Simulation summary

MACE-MPA-0 (machine-learned potential) run on W2CoPtP2 (Pmn2_1, #31), (1 0 0) surface plane, 4.0 Å film finished: surface energy = 1.7 J/m²
DFT-PBEsol run on C54 titanium disilicide, (0 0 1) surface plane, 6.4 Å film finished: surface energy = 2.1 J/m²
DFT-PBEsol run on polar orthorhombic hafnium oxide (Pca2_1, #29), (1 0 0) surface plane, 10.5 Å film (remark: doubtful: it includes the strain energy of another functional's geometry) finished: surface energy = 1.6 J/m²
PET-OMAD-S (machine-learned potential) run on C54 TiGe2 (Fddd), (010) surface, 6.5 Å film finished: surface energy = 1.5 J/m²